| compound | case | theory | remark | equilibrium defect charge for any Fermi-level position in the band gap of 4H-SiC [e] |
|---|---|---|---|---|
| As_Si substitution at a Si dangling bond backed by two C and one N, near the interface of nitridated SiO₂ on 4H-SiC(11-20) | 0.7 Å into the 4H-SiC from interface 2 | TASK | one site in one model; shallow levels aren't counted | 0.00 |